Computed values

| Compound | Space group | Theory | Remark | E_mix (ref. AgAlTe2 and AgAlSe2, both I-42d) [meV per atom] |
|---|---|---|---|---|
| ordered AgAlTe0.5Se1.5 | C2 | WC | doubtful: it includes the strain energy of another functional's geometry | 9.638 |